1. CuIn₄AlSe₈ (P4̄2m, No. 111): r2SCAN+rVV10 C11 53.5 GPa, C12 30.0 GPa, C13 30.7 GPa, C33 52.4 GPa, C44 26.9 GPa, C66 28.6 GPa
2. LaPtP (P6₃/mmc, No. 194): r2SCAN bulk elastic modulus 122 GPa
3. Pd₂Ag₃Au₆ (C2/m, No. 12): r2SCAN minimum silver–gold bond distance d_min 2.83 Å, minimum palladium–gold bond distance d_min 2.84 Å
4. Rb₂Te₂Se₃ (C2/m, No. 12): r2SCAN+rVV10 E_form -0.64 eV/atom
5. Hf₄Ge₂CN (P3̄m1, No. 164): r2SCAN CIE L* 76, CIELAB red-green coordinate a* 2, b* coordinate in CIELAB colour space -2, CIE 1976 a,b chroma 3
6. Sc3NiIr2 (Cmmm): r2SCAN bulk elastic modulus 155 GPa
7. ZnGaVO₄ (C2/m, No. 12): r2SCAN+U ⟨q_Bader⟩(Zn) 1.34 e, ⟨q_Bader⟩(Ga) 1.98 e, ⟨q_Bader⟩(V) 1.94 e, ⟨q_Bader⟩(O) -1.31 e
8. Na4SnSi2Se6 (C2): r2SCAN energy above the ground-state hull 0.0 meV per atom, atomization energy per atom 3.43 eV/atom, theoretical density 3.79 g/cc, formation enthalpy with spin-orbit coupling -0.963 eV/atom
9. chalcopyrite CuGaS2 (I-42d): r2SCAN elastic shear modulus 39.4 GPa, modulus of elasticity in tension 103 GPa, Poisson's ratio σ 0.30, theoretical density 4.41 g/cc, bulk modulus 85.8 GPa, universal anisotropy index A^U 0.83 [measured: density = 4.4 g/cm³ (gallite, calculated from crystal cell), bulk modulus = 96 GPa (gallite, isothermal, static compression)]
10. PbCl3 (Pmmn): r2SCAN+rVV10 CIE L* 67, CIELAB red-green coordinate a* -1, b* coordinate in CIELAB colour space 7, CIE 1976 a,b chroma 7
11. CsPb2PuO6 (R3): r2SCAN ΔE to next VB (same spin) 0.01 eV
12. Li₂BeI₄ (I4̄2m, No. 121): r2SCAN+rVV10 electric field gradient (EFG) Vzz at lithium nuclei 0.032 ×10²¹ V/m², EFG asymmetry parameter η at the Li site 0.50, Li quadrupolar coupling constant CQ (absolute value) 0.031 MHz, highest nuclear quadrupole resonance frequency of lithium 0.016 MHz, electric field gradient (EFG) Vzz at beryllium nuclei -0.012 ×10²¹ V/m², EFG asymmetry parameter η at the Be site 0.00